HSE06 on r2SCAN+rVV10 geometries run on isolated slab with 4 metal-atom layers built from bulk P42/nmc HfO₂ in the (001) orientation, indexing cell: 3.6 × 3.6 × 5.2 Å, in-plane lattice: relaxed, reference area: as cut, surfaces: bare (remark: not checked against measurements; the film left that phase as it relaxed, and what it became depends on the search) finished: excess energy per surface area (mean of both faces, relative to the crystal) = 0.768 J/m², energy relative to the bulk monoclinic (P21/c) phase = 459.4 meV per cation, magnitude of the difference between its faces' vacuum levels = 0.00 eV